First-principles data

gaseous SbF5, name: antimony pentafluoride by binary-encounter-Bethe (BEB) theory on Hartree-Fock orbitals with an ωB97M-V threshold (remark: not checked against measurements; its ionization threshold is unsure) => total electron ionization cross section at 500 eV 4.61 Å², total electron ionization cross section at 1000 eV 2.97 Å²